Simulation summary

GGA-PBEsol run on Pt4Au3Ag2Sn3 (P-3m1), at 9 GPa finished: ΔV/V_0 = -5.154 %
GGA-PBEsol run on ordered W0.5Mo0.5O3 (P21, No. 4), uniaxial [100] strain of +2% finished: volume per atom = 14 Å³ per atom
PBE+U run on Na2Bi2Fe2O7 (P-3m1, No. 164) finished: ΔH_f = -1.6 eV per atom
LDA run on GaInNSb (P3m1, No. 156), pressurized to 1.5 GPa finished: D(E) averaged from about 0.4 eV below to about 0.4 eV above E_F = 0.284 states/eV per atom